## CaHg3Cd3O6(OH)Cl (#12)
HSE06 results
computed smallest direct gap: 1.70 eV

## La2Sc3O7 (#12), (31-1) slab
r2SCAN results
surface energy per unit area: 0.96 J m-2

## Gd5Ru2O12 (#12)
r2SCAN results
E_f: -2.93 eV atom⁻¹

## PrWN3 (#62)
r2SCAN results
mass density: 9.72 g cm⁻³
energy above the convex hull of competing phases: 43 meV/atom
density of states at the Fermi level: 0.05 per eV per atom

## antiperovskite Fe3InN (#221), (100) slab
r2SCAN results
remark: on the Fe2N side of (100), next to Fe
r2SCAN final-state (FS) energy of CO2 split into neighbouring adsorbates: -0.18 eV

## KNaSbAsF10 (#2)
r2SCAN+rVV10 results
self-trapped hole (STH) level above E_v: 4.44 eV
self-trapped hole (STH) binding energy: 2.21 eV

## Ti16Os16Ir16Ga15Ge (#8)
r2SCAN results
remark: the magnetic order is undecided
largest atom-resolved magnetic moment: 0.23 μ_B
μ_0M_s: 0.01 T
absolute spin polarisation at the Fermi level: 52 %

## Fe4SnSe9 (#2)
r2SCAN+rVV10 results
volume per atom: 17.8 Å³/atom

## Sc3Co4Al (#139)
r2SCAN results
largest atom-resolved magnetic moment: 1.10 μ_B
μ_0M_s: 0.00 T
absolute spin polarisation at the Fermi level: 0.00 %
E(lowest non-FM order) − E(FM): -64 meV per magnetic atom

## Cd2Cr3IrS8 (C2/m)
r2SCAN results
total magnetic moment per atom: 0.00 μB per atom

## Ti4PdZnGa10 (#123), (221) slab
r2SCAN results
remark: on (221), next to Ti
dissociation barrier of adsorbed H2 (r2SCAN): 0.43 eV
transition-state (TS) energy for H2 splitting at the r2SCAN level: -0.01 eV

## HgZn2Te3 (#9)
an optimally tuned hybrid (PBE-based, with a spin-orbit correction) results
min. direct gap minus E_g (optimally tuned hybrid DFT): 0.00 eV